Calculated properties

Crystal	Symmetry	Method	Formation energy [eV/atom]
CaMg2Pd2As2	R-3m	r2SCAN	-0.81